Simulation summary

According to r²SCAN-D4//ωB97X-D3(BJ), the complex of MoO2(CH3)Cl with Ga(CH3)2Cl formed when MoO2Cl2 and Ga(CH3)3 exchange ligands in the gas phase (S = 0) (remark: not checked against measurements) has a relative enthalpy ΔH at 298 K (isolated reactants taken as zero) of -96.5 kJ/mol.